Simulation summary

[PET-OMAD-S (machine-learned potential)] TaPtAl₂ (space group I4/mmm, No. 139): E_form = -0.29 eV/atom
[PET-OMat-S (machine-learned potential)] Sn₂Hg₂Se₃Te (space group Pmmm, No. 47) (remark: without LO-TO splitting): ω_max(Γ) = 120 cm⁻¹